RPBE ΔSCF on r²SCAN+rVV10 geometries run on O-covered W(110) (0.50 ML, threefold sites, 2×1), surface W atom (bonded to 2 O and 10 W, and to In of the adsorbate; 1.2 Å below the adsorbate-free surface's top heavy atom) beside the adsorbed product of the step InMe3 → InMe2* + Me*, surface coverage 0.88 nm⁻² (remark: its lab check passed, but had no case like this; the product may have lower forms) finished: W 4f7/2 core-level binding energy (CLBE, Fermi-level reference, aligned to one measured peak) = 31.68 eV, binding energy offset of the tungsten 4f7/2 photoemission peak from the substrate's own peak = 0.29 eV